dielectric-dependent r2SCAN hybrid on r2SCAN geometries gives Ta interstitial at the interstitial-type Frank partial dislocation in cubic Si in Fd-3m (Burgers vector 1/3⟨111⟩, line along ⟨110⟩, fault plane (111), core structure: 5/7 ring, with every atom fourfold, one defect per 15.4 Å of line) (remark: the same calculation in r2SCAN missed its lab check) a segregation energy to the dislocation for charge state 0, sign chosen so that positive means attraction of 1.53 eV. DFT-PBEsol gives interstitial nitrogen atom at the 1/2⟨111⟩ edge dislocation in cubic Mo in Im-3m (Burgers vector 1/2⟨111⟩, line along ⟨112⟩, glide plane (110), one defect per 7.7 Å of line) (remark: the same calculation in r2SCAN missed its lab check in other metals) a segregation energy to the dislocation, sign chosen so that positive means attraction of 1.62 eV. HSE06 on r2SCAN geometries predicts that Te_As at the Ga core of the 90° Shockley partial dislocation in cubic GaAs in F-43m (Burgers vector 1/6⟨112⟩, line along ⟨110⟩, glide plane (111), core structure: glide set, with the double-period reconstruction, one defect per 16.0 Å of line) (remark: the same calculation in r2SCAN missed its lab check in Si; includes the potential of a charged line, which depends on the cell) has a segregation energy to the dislocation for charge state +1, sign chosen so that positive means attraction of 0.58 eV. DFT-r2SCAN predicts that substitutional Ga on the Si site at the Si-core 30° Shockley partial in the basal plane of hexagonal SiC in P63mc (4H polytype, Burgers vector 1/3⟨1-100⟩, line along ⟨11-20⟩, glide plane (0001), core structure: glide set, with its core atoms paired along the line, one defect per 12.3 Å of line) (remark: this method missed its lab check in Si) has a segregation energy to the dislocation for charge state -1, sign chosen so that positive means attraction of 0.31 eV and a segregation energy to the dislocation for charge state 0, sign chosen so that positive means attraction of 1.23 eV.